Calculated properties

Task: estimate the PET-OMat-S (machine-learned potential) result for RuH3 (R-3c).
Answer: formation energy 0.35 eV/atom

Q: What does DFT-PBE give for TiTaNbN3 (C2/c)?
A: The formation energy is -1.22 eV/atom.

Task: estimate the rev-vdW-DF2 result for β-Ge3N4.
Answer: formation energy -0.12 eV/atom
When Ge3N4 (phase not stated) is measured, the formation enthalpy is -65.3 kJ/mol (298 K).

Q: What does DFT-PBEsol give for GeHfO4 (Cmmm)?
A: The formation energy is -2.65 eV/atom.

Task: estimate the DFT-PBE result for B5AlN6 (R3).
Answer: formation energy -1.05 eV/atom

Task: estimate the DFT-PBE result for SrCaZr2O6 (P4/mmm).
Answer: formation energy -3.19 eV/atom

Q: What does DFT-PBEsol give for ordered PdGe0.5Si0.5 (P21/m)?
A: The formation energy is -0.56 eV/atom.

Q: What does SevenNet-l3i5 (machine-learned potential) give for ilmenite-type MgSnO3?
A: The formation energy is -2.08 eV/atom.

Q: What does DFT-PBE give for Y2Co2AlAs (P4mm)?
A: The formation energy is -0.64 eV/atom.

Q: What does DFT-PBE give for TiW2NbCo8 (P3m1) (remark: doubtful: it includes the strain energy of another functional's geometry)?
A: The formation energy is -0.08 eV/atom.

Q: What does DFT (r2SCAN) give for In2Al2PAs3 (Pm) (remark: doubtful: it includes the strain energy of another functional's geometry)?
A: The formation energy is -0.51 eV/atom.

Task: estimate the DFT (LDA) result for TiSiO4 (P63mc) (remark: doubtful: it includes the strain energy of another functional's geometry).
Answer: formation energy -3.18 eV/atom

Q: What does DFT-PBEsol give for Ag6AlSb (Pmm2) (remark: doubtful: it includes the strain energy of another functional's geometry)?
A: The formation energy is -0.01 eV/atom.

Q: What does DFT-PBE give for cubic HfO2?
A: The formation energy is -3.39 eV/atom.
In experiments on HfO2 (monoclinic, P21/c), the formation enthalpy is -1140 kJ/mol (298 K).

Task: estimate the DFT-PBE result for HfWSi2O8 (C2/m) (remark: doubtful: it includes the strain energy of another functional's geometry).
Answer: formation energy -2.58 eV/atom

Q: What does PBE+D4 give for LiAuO2 (C2/c)?
A: The formation energy is -0.88 eV/atom.

Task: estimate the DFT-PBEsol result for PbF2 (P212121).
Answer: formation energy -2.27 eV/atom
When PbF2 (orthorhombic, Pnma) is measured, the formation enthalpy is -664 kJ/mol.

Task: estimate the PET-OMat-S (machine-learned potential) result for MnCoPd3Ni3 (P4mm).
Answer: formation energy -0.04 eV/atom

Q: What does DFT-PBEsol give for LiNi2Si (P63/mmc)?
A: The formation energy is -0.35 eV/atom.

Task: estimate the PET-OMat-S (machine-learned potential) result for CoNiCu (I4mm).
Answer: formation energy 0.06 eV/atom

Q: What does SevenNet-0 (machine-learned potential) give for Hf3Si3N8 (C2)?
A: The formation energy is -1.26 eV/atom.

Q: What does DFT-PBE give for FePtNi6 (Cmcm) (remark: doubtful: it includes the strain energy of another functional's geometry)?
A: The formation energy is -0.06 eV/atom.

Q: What does DFT-PBE give for WSi2 (P6/mmm)?
A: The formation energy is 0.34 eV/atom.
In the lab, WSi2 (I4/mmm) shows a formation enthalpy of -91.8 kJ/mol, or -0.317 eV/atom.

Task: estimate the DFT-PBE result for YIn3N4 (Cmmm).
Answer: formation energy -0.17 eV/atom